Calculated properties

compound	symmetry	case	method	ionization energy [eV]
HfTi2GeO8(010)	Immm	9.7 Å film	PBEsol	7.30